{"formula": "AuCdAlS3", "sg": "Cm", "xc": "SevenNet-0 (machine-learned potential)", "K0 [GPa]": 42}
{"formula": "Zn3Cd3S4Te2", "sg": "P3m1", "xc": "TASK", "computed E_gap [eV]": 1.77}